- NiAs-type MgSe [P63/mmc], (10-10) surface, 10.0 Å film: HISS+SOC calculated bandgap 3.39 eV; vs lab value: bulk MgSe (zinc blende, F-43m): band gap 4.05 eV (300 K)
- W2MoAl3N6 [P3m1, No. 156], Ru_Mo center, 1 of 4 replaced: HSE06 hybrid DFT (remark: doubtful: it includes the strain energy of another functional's geometry) energy of substitution 0.30 eV
- LaY2Cu [P4/mmm, No. 123], (110) face, film 4.9 angstroms in thickness: vdW-DF-C09 (remark: doubtful: it includes the strain energy of another functional's geometry) γ_surf 1.20 J/m^2
- PdCu4 [C2/m]: HSE06 hybrid DFT density of states within about 0.4 eV of the Fermi energy 0.239 states/eV per atom
- MgNbPt2 [P4/mmm, No. 123], (110) face, film 10.1 angstroms in thickness: HSE06 hybrid DFT density of states within about 0.2 eV of the Fermi energy 0.431 states/eV per atom
- Ca3MgS3O [Amm2, No. 38]: GGA-PBEsol isotropic aggregate V_S 3.689 km s⁻¹, Θ_D (elastic) 446.3 K
- Ni2GaP [P21/c, No. 14]: GGA-PBEsol ΔE_f -0.55 eV atom⁻¹
- CuFe2S3 [Pnma, No. 62], (010) face, film 14.4 angstroms in thickness: r2SCAN meta-GGA calculated bandgap 0.00 eV